Computed values

When the band of the C-H stretch of CH3 bonded to two Ru (the lower in wavenumber of 2 such; one mode per cell) at the reacting site after the step AlMe3 → AlMe2* + Me* on Ru(0001) (clean) (computational cell 1.0 nm² in area) is calculated with rev-vdW-DF2 (remark: not checked against measurements; the product may have lower forms), the I_IR per cell (E ⊥ surface) is 0.2 km/mol.

We ran HSE06 ΔSCF on r2SCAN+rVV10 geometries on a Cl atom (bonded to Al, and to Zr of the surface; accepting an H bond from O) of intact adsorbed AlMe2Cl on hydroxylated (-111) face of monoclinic-phase ZrO₂ bearing 4.5 bridging OH groups per square nanometer (areal coverage of 0.75 per square nanometer) (remark: its lab check passed, but had no case like this; partly dissociated, with a bond stretched by over 18%; a bond of the surface opens) and found that its Cl 2p3/2 core-level binding energy (CLBE, from the surface's pre-adsorption vacuum level, aligned to one measured peak) is 202.68 eV.

We ran binary-encounter-Bethe (BEB) theory on G0W0 levels//ωB97X-D3(BJ) on gaseous Ge2H4 (name: digermene) (remark: not checked against measurements) and found that its 70 eV total electron ionisation (EI) cross-section is 9.70 Å², its 100 eV total electron ionisation (EI) cross-section is 8.72 Å², its 200 eV total electron ionisation (EI) cross-section is 6.19 Å², its 500 eV total electron ionisation (EI) cross-section is 3.33 Å² and its 1000 eV total electron ionisation (EI) cross-section is 1.95 Å².

When a free-standing 0.8 nm thick (10-10) film of Pt2Al3 (P-3m1) (7 atomic layers, both faces Al-terminated, 300 K, current along [0001]) is calculated with r2SCAN (remark: not checked against measurements), the width-normalized ballistic conductance is 2.35 G₀/nm, the ballistic conductance per unit cross-sectional area is 0.227 ×10¹⁵ S/m², the Sharvin conductance per unit area relative to the bulk value is 0.709 and the conductivity relative to bulk at the same constant relaxation time is 0.596.

We ran HISS on P_Se in zinc selenide (ZnSe) (spin-polarized, total moment 1 μB at charge state 0 and 0 μB at charge state -1) and found that its mass-weighted displacement ΔQ between charge states 0 and -1 is 3.01 amu^½ Å and its peak atomic displacement for the 0/-1 charge-state pair is 0.25 Å.

When the reaction SiHI3* → SiHI2* + I* on Sc/Si-terminated ScSi(010) (axes c < a < b) is calculated with harmonic transition-state theory on RPBE//rev-vdW-DF2 (remark: it probably has a faster way to split; no saddle, as the path falls straight to the products; a reactant or product has no intact minimum), the log10 k_b (s⁻¹ per site, unit coverages) at 300 °C is 8.1.

We ran r2SCAN on a Ga atom (bonded to 5 O; 2.82 Å from the defect) at an O vacancy with one H 2.7 Å away (charge -1; as H on metal; the missing O was bonded to 2 In and 2 Zn; the metals nearest to the vacant site are In at 1.7 Å, Zn at 1.9 Å, In at 2.0 Å, Zn at 2.7 Å and Ga at 3.6 Å) in amorphous 5:1:6 indium-gallium-zinc oxide (remark: not checked against measurements; a learned potential made the glass; it may ionize in a larger cell; metals trap two of the electrons, and in HSE06 such forms are almost never as stable as charge +1; without the cell's charged background, about 0.2 eV higher per unit of positive charge; with the core hole its sign may differ) and found that its initial-state Ga 1s binding energy relative to the average for gallium in the defect-free film is -0.34 eV and its initial-state chemical shift of the Ga 1s XPS binding energy from the same atom's defect-free value is 0.00 eV.

When the transition state in the aqueous oxidation of the Si-Ge bond of SiH3-GeH3 (a cluster model of SiGe) by ClO⁻ (3 further explicit waters, etchant at 1 mol/L, one-step oxidation; at this point: Si-O forms, Ge-O forms, Si-Ge breaks and O-Cl breaks) is calculated with B3LYP-D4/C-PCM, the d(Si–Ge) for the bond to the leaving group is 2.484 Å, the absolute value of the imaginary frequency is 347 cm⁻¹, the d(Si–O) of the forming bond is 1.833 Å and the attack angle relative to the bond to the leaving group is 77 degrees.